Calculated properties

BaZnOS (Cmcm) was studied in r2SCAN, where its mass density equals 5.33 g/cm³, its decomposition energy ΔE$_d$ (compound minus competing phases) equals -22 meV/atom and its E$_{coh}$ equals 4.38 eV per atom.
ordered Sr$_{0.5}$Ca$_{0.5}$O$_2$ (C2) was studied in r2SCAN, where its mass density equals 3.83 g/cm³, its decomposition energy ΔE$_d$ (compound minus competing phases) equals 13 meV/atom and its E$_{coh}$ equals 4.64 eV per atom.
RbCu2S3 (C2/m) was studied in r2SCAN, where its mass density equals 3.35 g/cm³, its decomposition energy ΔE$_d$ (compound minus competing phases) equals 172 meV/atom and its E$_{coh}$ equals 3.33 eV per atom.
NbCoSn (F-43m) was studied in r2SCAN, where its mass density equals 8.62 g/cm³, its decomposition energy ΔE$_d$ (compound minus competing phases) equals -157 meV/atom and its E$_{coh}$ equals 5.11 eV per atom. When it is measured, the density is 8.51 g/cm³ (half-Heusler, polycrystal, 99.86% dense, spark plasma sintered, Archimedes).
Within r²SCAN+U, Sr$_2$CrTaO$_6$ (Fm-3m) is found to have a mass density of 6.80 g/cm³ and a decomposition energy ΔE$_d$ (compound minus competing phases) of -61 meV/atom.
Within r2SCAN, RbInTe$_2$ (I4/mcm) is found to have a mass density of 5.06 g/cm³, a decomposition energy ΔE$_d$ (compound minus competing phases) of -65 meV/atom and an E$_{coh}$ of 2.83 eV per atom.
Within r2SCAN, half-Heusler NbFeSb is found to have a mass density of 8.64 g/cm³, a decomposition energy ΔE$_d$ (compound minus competing phases) of -19 meV/atom and an E$_{coh}$ of 4.80 eV per atom.
chalcopyrite ZnSnAs$_2$ was studied in r2SCAN, where its mass density equals 5.48 g/cm³, its decomposition energy ΔE$_d$ (compound minus competing phases) equals -93 meV/atom and its E$_{coh}$ equals 2.88 eV per atom. Measurements on it find a density of 5.53 g/cm³ (chalcopyrite, pycnometric).
Hf$_5$CuSn$_3$ (P6$_3$/mcm) was studied in r2SCAN, where its mass density equals 11.92 g/cm³, its decomposition energy ΔE$_d$ (compound minus competing phases) equals -15 meV/atom, its E$_{coh}$ equals 5.50 eV per atom and its Fermi-level density of states equals 0.75 per eV per atom.
BaHgS$_2$ (Pmc2$_1$) was studied in r²SCAN+rVV10, where its mass density equals 6.01 g/cm³, its decomposition energy ΔE$_d$ (compound minus competing phases) equals -24 meV/atom and its E$_{coh}$ equals 3.68 eV per atom. In the lab, it shows a density of 5.92 g/cm³ (measured density).
Within r2SCAN, Zr$_6$Co$_{23}$ (Fm-3m) is found to have a mass density of 8.35 g/cm³, a decomposition energy ΔE$_d$ (compound minus competing phases) of -40 meV/atom, an E$_{coh}$ of 5.12 eV per atom and a Fermi-level density of states of 0.68 per eV per atom.
NaBi (P4/mmm) was studied in r2SCAN, where its mass density equals 6.82 g/cm³, its decomposition energy ΔE$_d$ (compound minus competing phases) equals -45 meV/atom, its E$_{coh}$ equals 2.07 eV per atom and its Fermi-level density of states equals 0.33 per eV per atom. As measured, it has a density of 6.65 g/cm³ (X-ray).
Cu3AsTe4 (I-42m) was studied in r2SCAN, where its mass density equals 6.08 g/cm³, its decomposition energy ΔE$_d$ (compound minus competing phases) equals 6 meV/atom, its E$_{coh}$ equals 3.02 eV per atom and its Fermi-level density of states equals 0.29 per eV per atom.
Within r2SCAN, Mn$_2$Co$_3$Ga (Cmmm) is found to have a mass density of 8.36 g/cm³, a decomposition energy ΔE$_d$ (compound minus competing phases) of 45 meV/atom, an E$_{coh}$ of 4.08 eV per atom and a Fermi-level density of states of 0.43 per eV per atom.
MnFe$_2$Co (I4/mmm) was studied in r2SCAN, where its mass density equals 7.98 g/cm³, its decomposition energy ΔE$_d$ (compound minus competing phases) equals 195 meV/atom, its E$_{coh}$ equals 4.28 eV per atom and its Fermi-level density of states equals 0.53 per eV per atom.
Within r2SCAN, BaSrEuBiO$_6$ (P-1) is found to have a mass density of 7.17 g/cm³, a decomposition energy ΔE$_d$ (compound minus competing phases) of 12 meV/atom and an E$_{coh}$ of 4.99 eV per atom.